tetragonal InGaAl2N4 [I-4], biaxial ε_∥ = -1.5%, (001) plane by PBEsol on HSE06 bands + spin-orbit coupling => direction-averaged μ_e at 300 K 764.1 cm2/V·s, average in-plane electron mobility at 300 K (strain plane) 793.2 cm2/V·s, μ_e,⊥(300 K) along the strain-plane normal 705.8 cm2/V·s, directionally averaged hole mobility at 300 K 29.45 cm2/V·s, mean μ_p within the strained plane at T = 300 K 32.75 cm2/V·s, μ_p normal to the strained plane at 300 K 22.84 cm2/V·s
tetragonal CuSiP2 [P-4m2] by PBEsol => electron-phonon resistivity at 300 K 28.7 μΩ cm
MnCo2Sn3 [Cmmm] by PBEsol => density of states N(E) averaged over approximately E_F ± 0.2 eV 0.637 states/eV per atom, spin polarisation near the Fermi level -15.26 %, largest atomic spin magnetic moment 2.590 Bohr magnetons
monoclinic Pd3PtIn4 [Pm] by HSE06 => density of states N(E) averaged over approximately E_F ± 0.2 eV 0.287 states/eV per atom
trigonal HfZrO [P3m1] by PBEsol => compression modulus 182 GPa
monoclinic CsAgO2 [C2/c] by PBEsol (remark: without LO-TO splitting) => highest optical phonon frequency at Γ 586 1/cm
monoclinic Ru2Co2Ni [P2/m] by MACE-MPA-0 (machine-learned potential) => compression modulus 235 GPa
CsVOBrCl3 [P1] by r2SCAN (remark: doubtful) => one-third of the trace of the high-frequency dielectric tensor 3.269, directionally averaged long-wavelength refractive index 1.808
orthorhombic Al3InSb2Bi2 [Fmm2] by mBJ => CBM effective mass 0.04 m_0
KAlSbH [R3m], +2% biaxial strain in the (0001) plane by PBEsol => computed lowest direct band-gap energy E_dir 1.727 eV
orthorhombic MgTaAu2 [Pmmm] by PBEsol => density of states N(E) averaged over approximately E_F ± 0.2 eV 0.565 states/eV per atom, mean Fermi velocity ⟨v_F⟩ 6.644 10⁵ m/s, VRH shear modulus G 51.67 GPa, Young's modulus (Voigt–Reuss–Hill average) 137.7 GPa, intraband plasma frequency ω_p (isotropic average) 6.812 eV, mean ρ_0 × λ over crystal directions 8.066 10⁻¹⁶ Ω m²
rhombohedral FrKBr2 [R-3m] by PET-MAD-S 1.6+D3(BJ) (machine-learned potential) => VRH shear modulus G 6.99 GPa, Young's modulus (Voigt–Reuss–Hill average) 17.68 GPa, stiffness matrix element C11 21.11 GPa, stiffness matrix element C12 6.14 GPa, stiffness matrix element C13 9.21 GPa, stiffness matrix element C33 21.91 GPa
tetragonal Al2BP2As [I-4m2], (001)-plane biaxial strain: -2.4%, cell clamped out of plane by LDA => energy difference ΔE with respect to the unstrained lattice 15.23 meV atom⁻¹, average of the two in-plane principal stresses (tension taken as positive) -5.899 GPa
orthorhombic LaRu2RhB2 [Cmmm], with the lattice vectors of YRu2RhB2 by r2SCAN => mean nearest-neighbour (NN) spacing 2.318 Å, mean La-site bond distance (CN = 20) 3.127 Å
rhombohedral CsLi2As [R-3m] by PBEsol => computed energy gap 0.48 eV
orthorhombic TiIrAuCu [Pmmm], with the lattice vectors of TiIrRhCu by r2SCAN+D3(BJ) => computed energy gap 0.00 eV
monoclinic NaAlS2 [C2/c] by r2SCAN => mean atomic volume 22.0 A^3/atom
rhombohedral Ir4Cu3 [R3], under an applied pressure of 20 GPa by r2SCAN+SOC => density of states N(E) averaged over approximately E_F ± 0.2 eV 0.822 states/eV per atom
rhombohedral Cd4S2SeTe [R3m], +1.5% strain applied along the [1-100] axis by vdW-DF-cx => energy difference ΔE with respect to the unstrained lattice 0.651 meV atom⁻¹, applied uniaxial stress (σ > 0 for tension) 0.596 GPa
Pt3P2 [P-4m2] by PBEsol => computed energy gap 0.00 eV
β-cristobalite SiO2 [I-42d], +1.5% biaxial strain in the (110) plane by non-SCC DFTB (tight binding) => minimum optical phonon frequency ω_min at the Γ point (imaginary modes negative) 126.4 1/cm
trigonal HfMo2SiC4 [P3m1] by SevenNet-l3i5 (machine-learned potential) (remark: doubtful: it relaxed to a cell whose proportions differ from the given one's by over 8%) => stiffness matrix element C44 15.19 GPa, VRH Poisson's ratio 0.422, v_L (polycrystal) 5.891 km s⁻¹, polycrystalline transverse sound velocity 2.168 km s⁻¹, Θ_D (elastic) 310.8 K
tetragonal LaRuIrB2 [I-4m2], with the lattice vectors of LaRuCoB2 by r2SCAN => density of states N(E) averaged over approximately E_F ± 0.2 eV 0.413 states/eV per atom, intraband plasma frequency ω_p (isotropic average) 4.146 eV, ω_p (basal plane) 4.300 eV, intraband plasma frequency ω_p (E ∥ c) 3.821 eV, mean ρ_0 × λ over crystal directions 14.85 10⁻¹⁶ Ω m², product of resistivity and electron mean free path in the ab plane 13.86 10⁻¹⁶ Ω m²
rhombohedral RbRuO3 [R-3m] by HSE06 => E_form -1.08 eV/atom